Simulation summary

Formula	Space group	Case	Functional	Remark	Work function [eV]
Y3ScAg2	P4/mmm, tetragonal	(1 0 1) face, 13.6-Å-thick slab	r2SCAN meta-GGA	-	3.41
TiTaW	P3m1, trigonal	(11-20) face, 4.5-Å-thick slab	GGA-PBEsol	-	4.57
Ba3AuAg3	-	(100)-oriented film, roughly 11 angstroms thick, using the ordered phase's crystallographic axes, outermost silver atoms replaced by cadmium	optPBE-vdW	-	2.72
PtZnIn	F-43m, cubic	(1 1 0) face, 8.7-Å-thick slab	HSE06 hybrid DFT	-	4.26
Sr8Ag	I4/mmm, tetragonal	(0 0 1) face, 8.8-Å-thick slab	r2SCAN meta-GGA	doubtful: the k-mesh, or the interpolation on it, may be too coarse	2.63
Mg4La2IrRh	Amm2, orthorhombic	(0 1 0) face, 10.4-Å-thick slab	HSE06 hybrid DFT	-	3.09
ScMo2Al4	I4/mmm, tetragonal	(1 0 1) face, 4.1-Å-thick slab	DFT-LDA	-	4.68
Ni6BSn2	Fm-3m, cubic	(1 1 1) face, 13.0-Å-thick slab	r2SCAN+rVV10	-	4.87
Mg2YPd	Cmcm	(001) surface, 12.4 Å film	r2SCAN meta-GGA	-	3.23
PdNiSn4	P21/c	(010) surface, 13.9 Å film	r2SCAN+rVV10	-	4.31
IrPtGe2	P21/m	(010) surface, 5.5 Å film	WC	-	4.77
Nb4Ru	C2/m	(001) surface, 8.5 Å film	HSE03+SOC	-	3.71
BaZn2AlSn	I4mm	(100) surface, 9.2 Å film	r2SCAN+D3(BJ)+SOC	-	3.53
Sc3CuAl2	-	(101)-oriented film, film thickness ~12 Å, {310}-oriented with respect to the parent cubic axes	r2SCAN meta-GGA	-	3.50
TiMoAl2	Imm2, orthorhombic	(1 0 0) face, 12.2-Å-thick slab	HSEsol	-	4.08
TaPd5Zn4	P4/mmm, tetragonal	(1 1 0) face, 4.0-Å-thick slab	HSE06 hybrid DFT	-	4.36